According to MACE-MPA-0 (machine-learned potential), Ga1 In3 S4 (I-42m) has a lowest optical phonon at the zone centre (negative if imaginary) of -25.69 cm⁻¹. According to DFT-PBEsol, As2 Mg1 Si1 (R-3m) has a lowest optical phonon at the zone centre (negative if imaginary) of 115.8 cm⁻¹.